crystal & space group & system & lab value & functional & remark & result \\
\hline
triclinic C$_{10}$H$_6$Se$_2$ & No. 2 & (001) plane strained biaxially by -1% & - & HSE06+D3 & - & longest distance from C to its first shell of neighbours 1.436 Å \\
triclinic Ba$_6$FeCoC$_8$ (barium iron cobalt carbide) & No. 2 & - & - & PBEsol+DMFT & - & largest lasting moment of a d shell in the paramagnet 1.147 μB; largest instantaneous moment of a d shell 1.823 μB; mass enhancement of the quasiparticles 2.470 \\
Cr2NiAu & P4/mmm & - & - & MN15-L & - & net moment 0.1 μB/atom \\
trigonal Sr$_3$ZnSb$_2$O$_9$ & No. 164 & - & - & HSE06 & - & theoretical smallest direct gap 2.619 eV \\
tetragonal K$_2$BaIrO$_4$ (potassium barium iridium oxide) & No. 119 & (001) plane strained biaxially by -2% & - & MACE-MPA-0 (machine-learned potential) & - & volume 18 Å³/atom \\
tetragonal K$_5$AgO$_2$Se & No. 123 & +2% strain along [001], no Poisson relaxation & - & HSE06 & - & theoretical band gap 2.7 eV \\
C14H10 & P21 & at 1 GPa & - & r2SCAN+D3(BJ) & - & hole mass (harmonic mean over directions) 1.818 m_e \\
orthorhombic Mg$_2$HgZnSeTe$_3$ & No. 25 & - & - & PET-OMat-S (machine-learned potential) & - & volume 32 Å³/atom \\
NaCl-type SrO & - & - & bulk modulus 91.2 GPa (adiabatic) & vdW-DF2 & - & bulk modulus 83 GPa \\
6R-TaSe$_2$ & - & under 1.5 GPa pressure & - & LDA & - & density of states within about 0.2 eV of the Fermi level 0.555 states/eV per atom \\
triclinic MgCu$_2$SiSSe$_3$ & No. 1 & ordered, space group P1, 50% unlike pairs & - & r2SCAN & - & energy of formation -0.7 eV/atom \\
Sb2Ga2SSe5 & Cm & -1.5% uniaxial strain along [001] & - & HSE06+D3 & - & lattice constant a 20.03 Å; lattice constant b 3.736 Å; lattice constant c 6.782 Å; density 5.533 g/cm³; mean distance to the nearest neighbour 2.576 Å; shortest distance from Ga to its first shell of neighbours 2.452 Å \\
tetragonal Li$_4$UO$_5$ (lithium uranium oxide) & No. 87 & (001) plane strained biaxially by +1.5% & - & PBEsol & - & energy relative to the unstrained cell 2.045 meV/atom; mean in-plane stress, positive in tension 2.127 GPa \\
monoclinic TaSn$_2$PtS$_8$ (tantalum tin platinum sulfide) & No. 10 & - & - & vdW-DF2 & - & density of states within about 0.4 eV of the Fermi level 0.241 states/eV per atom \\
monoclinic C$_3$H$_6$MoN$_2$O$_6$ & No. 11 & - & - & r2SCAN & - & theoretical band gap 3.0 eV \\
trigonal AgInS$_2$ (silver indium sulfide) & No. 156 & - & - & LDA & without LO-TO splitting & top optical phonon 327 cm-1 \\